compound, symmetry, case, theory, remark, result
an O vacancy near the interface of amorphous Al2O3 on amorphous InGa3Zn2O8, -, "0.3 Å into the amorphous InGa3Zn2O8 from interface 1, at a site bonded to 1 Al + 1 Ga + 1 Zn, Fermi level at the VBM of amorphous InGa3Zn2O8, against O2 molecules", HISS, one site in one model; includes a wider rearrangement of the stack; not converged with the cell's size; a lower structure may be missing; not checked against measurements, ΔH_f (q = +2) -3.52 eV
Mo, Im-3m, "free-standing 0.6 nm diameter [110] nanowire, 8 atoms per repeat, 300 K, current along the wire", PBEsol on rescaled r²SCAN geometries, not checked against measurements; functionals differ widely on its moments; the k-mesh may miscount a channel, ballistic conductance G_b 4.91 G₀; Sharvin conductance per unit cross section G_Sh/A 1.37 ×10¹⁵ S/m²; ballistic conductance per area normalized to the bulk value 1.11; (σ/τ)/(σ/τ)_bulk at equal constant τ 0.297
bare Ru(0001) surface, -, "methoxo(methyl)bis(methylcyclopentadienyl)hafnium adsorbed on a full inhibitor layer of butanethiol (bound by BuSH → C4H9S* + ½ H2; 5.7 per nm²), less one molecule per cell,, 1.57 nm² surface unit cell", rev-vdW-DF2//r²SCAN+rVV10, not checked against measurements, "adsorption energy for molecular (undissociated) adsorption, negative if favourable -0.68 eV"
ZrNi2Si2, "I4/mmm, no. 139", -, HSE06 hybrid DFT, not checked against measurements, "S_F, summed over both spins 31.3 Å⁻²; v_F (Fermi-surface average) 7.46 ×10⁵ m/s; density of states at the Fermi level 0.366 states/(eV atom)"
wz-GaN with a cation-site In concentration of 33.3%, -, "(0001) film, equibiaxial strain +2%, one SQS realization (Ga32In16N48), single polarization domain", DFT-LDA, not checked against measurements, elastic constant C11 279 GPa; elastic constant C12 103 GPa; elastic constant C13 93 GPa; elastic constant C33 296 GPa; elastic constant C44 79 GPa
Co_Pt defect in a free-standing 1T-PtSe2 monolayer, -, -, r²SCAN+rVV10, "a lower bound, as the guest's own compounds aren't counted; not checked against measurements", "neutral-state formation energy at Pt-rich chemical potentials, with hexagonal close-packed cobalt as the Co source 0.94 eV; neutral-state formation energy at Se-rich chemical potentials, with hexagonal close-packed cobalt as the Co source -0.12 eV"
amorphous InGaZnO4, -, "O atom (bonded to 2 In, 1 Ga and 1 Zn; 3.11 Å from the defect) at an O vacancy (charge 0; the missing O was bonded to 2 In and 2 Zn; nearest metals In at 1.7 Å, Zn at 1.8 Å, In at 2.4 Å, Ga at 3.0 Å and Zn at 3.5 Å)", LAK on r²SCAN geometries, such values missed their lab check; a learned potential made the glass; includes a lasting rearrangement of the glass, ¹⁷O QCC (C_Q) 3.05 MHz
"missing oxygen atom in amorphous In-Ga-Zn oxide with In, Ga and Zn in the atomic ratio 1:4:1", -, "N = 174 atoms, sample 5", HSE06 (relaxed in HSE06), a learned potential made the glass; not checked against measurements; the RPA puts such levels lower in energy, E_C − ε(+2/0) with each charge state at its lowest-energy site 0.26 eV
α-cristobalite SiO2(101) with 4.9 single silanols per nm², -, "reaction O-MoCl3(OH)* + H2O → O-MoCl2(OH)2* + HCl (co-reactant's ligand exchange; following O-H* + MoCl5 → O-MoCl4* + HCl and then O-MoCl4* + H2O → O-MoCl3(OH)* + HCl; the grafted Mo is bonded to one O of the surface), 1.63 nm² cell", transition-state theory on HSE06-D3(BJ)//r²SCAN+rVV10 with a ωB97M-V cluster correction, r2SCAN+rVV10 missed its lab check on barriers; the products lie above the transition state, "log10 r (r in s⁻¹ per free site), from the gas phase at 1 Torr and 200 °C 2.2; log10 r (r in s⁻¹ per free site), from the gas phase at 1 Torr and 300 °C 2.0; log10 r (r in s⁻¹ per free site), from the gas phase at 1 Torr and 400 °C 1.9; base-10 logarithm of the rate constant (s⁻¹) at 100 °C, with the adsorbed state as the initial state -0.1; base-10 logarithm of the rate constant (s⁻¹) at 200 °C, with the adsorbed state as the initial state 2.4; base-10 logarithm of the rate constant (s⁻¹) at 300 °C, with the adsorbed state as the initial state 4.0"
"cleavage of oxygen from surface-bound CO2, with CO and O both staying adsorbed, on RuAl(100) terminated by aluminum", -, -, rev-vdW-DF2, not checked against measurements, reaction energy at infinite separation of the adsorbed species 0.47 eV
the gas-phase dissociative ionization e⁻ + Au(N2) → Au⁺ + N2 + 2 e⁻, -, -, r²SCAN-D4//ωB97X-D3(BJ), not checked against measurements, thermochemical threshold E_th(0 K) 9.64 eV
diamond cubic Si, Fd-3m, "W on Si's site, neutral, 2 unpaired electrons", DFT (PBEsol), "from a small supercell, whose images affect the defect strongly", direction-independent on-site spring constant k of tungsten 16.1 eV/Å²
pyridine adsorbed on bare rutile TiO2(110), -, "intact molecule, surface coverage 0.87 nm^-2", r²SCAN+rVV10 in VASP, depends on the slab's thickness, "adsorption energy, defined as E(adsorbate/surface) − E(surface) − E(free adsorbate) -1.52 eV"
wurtzite-type GaN containing Hf at 18.8% of cation sites and charge-balancing cation vacancies at 6.25% of cation sites, -, "fully relaxed, single Ga36Hf9N48 SQS", DFT-LDA, not checked against measurements, a-axis length 3.237 Å; lattice parameter c 5.112 Å
gaseous TiMeF2, -, name: difluoro(methyl)titanium, ωB97M-V//ωB97X-D3(BJ), a ground state's spin is unsure, "E(anion, optimized) − E(anion, neutral geometry) -0.15 eV"
"Hf0.25Zr0.75O2, polar orthorhombic Pca21 structure, O sublattice 4.69% vacant with no charge compensation", -, "zero stress, single Zr24Hf8O61 SQS, lowest-energy unconstrained switching path found, 32 f.u. reversed", HSE06 on r²SCAN+rVV10 geometries, the saddle is unconfirmed, calculated energy gap (at the transition state) 1.90 eV
N at the coincidence interface of Mo(110) with N-terminated WC-type TaN(0001), -, "one impurity atom per 1.05 nm², near-coincidence match of 15:14 surface cells, in-plane rotation 0.4°, misfit accommodated by straining TaN 1.4% and -0.7%", r2SCAN meta-GGA, "this method missed its lab check; an idealized interface, with no sites tried inside the TaN; the fracture surfaces are metastable", "change in ideal work of separation per segregant atom, Rice-Wang thermodynamic model, segregant on the Mo fracture surface (negative if embrittling) -0.48 eV; change in work of separation per area for cleavage that leaves the solute on molybdenum -0.07 J/m2"
rutile TiO2, -, "(111) film clamped to the lattice of WO2, space group C2/c, the ideal rutile cell's axes a ≤ b, single domain at 0 K and fixed strain", DFT-LDA, the same calculation in r2SCAN+rVV10 missed its lab check; undoped rutile TiO2 comes out much too soft, out-of-plane dielectric constant between fields of ±1 MV/cm 88.7; through-thickness polarization induced by a 1 MV/cm field 7.77 μC/cm2; out-of-plane energy storage density at 1 MV/cm 3.86 J/cm³
gaseous Mg(OH)2, -, name: dihydroxomagnesium, CCSD(T)//ωB97X-D3(BJ), not checked against measurements, ionization energy without geometry relaxation 11.00 eV; IE_ad 10.61 eV; AEA 0.27 eV; vertical photodetachment energy of the anion 0.84 eV
β-Si3N4, P63/m, "Ge on Si's site next to a vacancy of N, charge -2, spin 1/2, on the N site with 3 Si at a mean 1.74 Å, about Cs symmetry, nucleus: Si with 3 N at 1.75 to 1.80 Å and 1 Ge at 2.43 Å, 2.43 Å from the atom with the most spin, mean of 2 alike", DD-PBE0 on HSE06 geometries, the isotropic part lacks core polarization, isotropic ²⁹Si hyperfine parameter A_iso -154 MHz; anisotropic part b of the silicon-29 hyperfine interaction (where A∥ = a + 2b) -10.3 MHz
a-In–Ga–Zn–O with cation ratio In:Ga:Zn = 3:1:1, -, "O atom (bonded to 4 In; 2.93 Å from the defect) at interstitial H (charge -1; as a hydroxyl; nearest metals In at 2.7 Å, In at 2.8 Å, In at 2.9 Å, In at 3.0 Å and Zn at 3.1 Å)", HSE06 on r²SCAN geometries, "such values missed their lab check; a learned potential made the glass; metals trap two of the electrons, and in HSE06 such forms are almost never as stable as charge +1; includes a lasting rearrangement of the glass", ¹⁷O QCC (C_Q) 2.68 MHz
the gas-phase dissociative electron attachment e⁻ + C2F5I → CF3CFI + F⁻, -, parent molecule: pentafluoroiodoethane, CCSD(T)//ωB97X-D3(BJ), not checked against measurements, thermochemical threshold E_th(0 K) 1.51 eV
4H-silicon carbide, -, "Bi at the Si position, site 2b, first coordination shell 4 × C, average site–C distance 1.89 Å", DD-RSH-CAM, a lower state may be missing; a further charge may be stable; this method missed its lab check, highest stable charge q 1 e; lowest charge state that is stable 0.00 e
gallium nitride, -, "Ga monovacancy adjacent to Al at the Ga position, charge -2, spin 1/2, about C1 symmetry, nucleus: Al with 4 N at 1.80 to 1.92 Å, part of the defect, 3.88 Å from the atom with the most spin", HSE06 hybrid DFT, the isotropic part lacks core polarization, isotropic hyperfine parameter a for ²⁷Al -0.98 MHz; axial hyperfine coupling constant b of ²⁷Al with A∥ = a + 2b 0.31 MHz